Simulation summary

Within HSE06 hybrid DFT, the (010) surface of Bi3SbTe6 (space group P21/m) (8.6 Å film) is found to have an ionization potential of 5.2 eV.

MgBaSi (space group Pnma) was studied in rMS-RPBEl, where its calculated band gap equals 0.3 eV.

K₄Ag₂SbBi (space group Amm2) was studied in r2SCAN meta-GGA, where its lattice constant a equals 6.313 Å, its lattice constant b equals 10.57 Å and its lattice constant c equals 8.395 Å.

MnHgTe2 (space group R-3m) was studied in GGA-PBEsol, where its longitudinal speed of sound in a polycrystal equals 2.522 km/s, its transverse speed of sound in a polycrystal equals 1.241 km/s and its elastic Debye temperature equals 142.6 K.